Computed values

formula	symmetry	method	calculated bandgap [eV]	measured
SnO2	P63/mmc	PBEsol	1.6	SnO2 (P42/mnm): band gap = 3.5 eV (n-type electrode)
monoclinic ordered SnS1.5Se0.5	Cm, #8	PBEsol+D3(BJ)	0.9	-